Simulation summary

formula	system	functional	r(Br–Zr) for the newly formed bond, product [Å]
β-ZrF<sub>4</sub> (-111) surface	ligand transfer F* + BBr3 → Br* + BFBr2, which hands Br to a top Zr atom (originally bonded to 6 F), cell area 1.80 nm²	r²SCAN+rVV10	2.48